First-principles data

At the r²SCAN molecular dynamics level, one impact of a neutral 25 eV Ar atom on TiN(111), with a full layer of O in the places of the next N (normal incidence, impact parameter 0.46 Å to O (0.9 Å above the top) and 1.34 Å to Ti (at the top), slab at 0 K, depths below the host's highest atom, negative above it) (remark: one trajectory, not a mean) shows a potential energy change at 1.2 fs of -0.02 eV, a potential energy change at 7.1 fs of 0.13 eV, a potential energy change at 13 fs of 1.71 eV, a potential energy change at 20.4 fs of 8.57 eV, a potential energy change at 23.1 fs of 9.83 eV and a potential energy change at 32.2 fs of 10.60 eV.
According to r²SCAN molecular dynamics, one impact of a neutral 50 eV Ar atom on Cl/Si(100) at a coverage of 10.2 atoms/nm² (starting from the clean p(2×2) buckled-dimer surface) (along the surface normal, aimed 0.1 Å off the outermost atom (Cl), line of flight 0.10 Å from Cl located 1.0 Å above the top and 1.68 Å from Si at the top, substrate at 0 K, depths positive below the host's highest atom, negative above) (remark: one trajectory, not a mean) has a potential energy change at 0.8 fs of 0.00 eV, a potential energy change at 5 fs of 0.12 eV, a potential energy change at 9.2 fs of 1.35 eV, a potential energy change at 13.6 fs of 8.83 eV, a potential energy change at 18.9 fs of 24.76 eV and a potential energy change at 20.3 fs of 22.85 eV.